DFT results

According to r²SCAN+SOC, the V_{Ru}⁰ defect in a sheet of Cl4 O1 Ru1 Tl1 (28-atom cell, μi = μi(pure element)) has an energy of formation of 5.49 eV.

At the r2SCAN level, the V_{In}⁰ defect (site 6 of 7) in As6 In7 Sb1 (P1) (28-atom cell, μi = μi(pure element)) shows an energy of formation of 3.14 eV.

According to PBEsol, the V_{Pt}⁰ defect (site 2 of 4) in calcium magnesium platinum phosphide Ca2MgPt7P3 (I-4m2) (26-atom cell, μi = μi(pure element)) has an energy of formation of 1.73 eV.

At the r²SCAN+rVV10 level, the H_{i}⁰ defect in Mo1 S2 Ta1 Te2 (Pm) (24-atom cell, μi = μi(pure element)) shows an energy of formation of -0.33 eV.

At the r²SCAN-L level, the V_{Ba}⁰ defect (9-fold site) in barium titanium oxide Ba3Ti4O9 (R-3m) (32-atom cell, μi = μi(pure element)) (remark: doubtful: it includes the strain energy of another functional's geometry) shows an energy of formation of 1.40 eV.

According to mBEEF, the V_{Ti}⁰ defect in intermetallic TiNi2Al (P6_3/mmc) (32-atom cell, μi = μi(pure element)) (remark: doubtful: it includes the strain energy of another functional's geometry) has an energy of formation of 4.22 eV.

According to MS-B86bl, the Se_{S}⁰ defect (site 4 of 5) in Mg2 Pb5 S5 Se2 (Cm) (42-atom cell, μi = μi(pure element)) (remark: doubtful: it includes the strain energy of another functional's geometry) has an energy of formation of 0.04 eV.

At the r2SCAN level, a neutral Hf-on-Ti antisite (next to 4 S and 2 Se) in a sheet of Hf3Ti2S4Se6 (30-atom cell, from the pure elements) shows an energy of formation of -0.90 eV.

At the PBEsol level, the Sc_{Mg}⁰ defect (site 2 of 2) in intermetallic Mg3ScPt12 (P4/mmm) (32-atom cell, μi = μi(pure element)) shows an energy of formation of -1.97 eV.

At the r2SCAN level, a neutral H interstitial in TiHf2NbC4 (P2/m) (32-atom cell, from the pure elements) shows an energy of formation of 1.25 eV.

According to HSE06, the V_{Ti}⁰ defect (site 2 of 7) in intermetallic Ti13Co2 (P-1) (Ti-rich limit, 30-atom supercell) (remark: doubtful: it includes the strain energy of another functional's geometry) has an energy of formation of 1.64 eV.

At the PBEsol level, the Bi_{Ga}⁰ defect in intermetallic Sc10Ga3Bi3 (P-62m) (32-atom cell, μi = μi(pure element)) shows an energy of formation of -0.37 eV.

According to PBEsol, a neutral Al vacancy (next to 8 Co) in Co3NiAl4 (P4/mmm) (32-atom cell, from the pure elements) has an energy of formation of 3.46 eV.

According to HSE06, the Ta_{V}⁰ defect in intermetallic Ta2V3Ni (R-3m) (24-atom cell, μi = μi(pure element)) (remark: doubtful: it includes the strain energy of another functional's geometry) has an energy of formation of 0.43 eV.

According to HSE06, the H_{i}⁰ defect in intermetallic Mg2RhIn3 (Pmma) (24-atom cell, μi = μi(pure element)) (remark: doubtful: it includes the strain energy of another functional's geometry) has an energy of formation of 1.19 eV.

According to PBEsol, a neutral Pt vacancy (next to 12 Pt) in MoPt7 (I4/mmm) (40-atom cell, Pt-rich) has an energy of formation of 1.26 eV.